First-principles data

LDA (VWN) run on NiTaGe in P-62m finished: average DOS within approximately ±0.2 eV of the Fermi level = 0.769 states/eV per atom
r²SCAN run on Ni5PdB2 in Immm finished: average DOS within approximately ±0.2 eV of the Fermi level = 0.520 states/eV per atom, shear modulus (VRH average) = 74.41 GPa, modulus of elasticity (Hill average) = 200.3 GPa, ν (Hill average) = 0.346, aggregate compressional wave velocity VP = 6.053 km s⁻¹, polycrystalline transverse sound velocity = 2.938 km s⁻¹